Calculated properties

Neutral V_O (next to 2 Hf and 1 Ti) in Hf2O8TiW (C2) (36-atom cell) was studied in r2SCAN, where its mean outward NN displacement Δr around the defect equals -0.097 Å and its displacement d_max of the most displaced host atom equals 0.144 Å.
Within r2SCAN, neutral Ca_Mg (14-fold site) in Al4CaMg8 (C2/m) (26-atom cell) is found to have a mean outward NN displacement Δr around the defect of 0.059 Å and a displacement d_max of the most displaced host atom of 0.114 Å.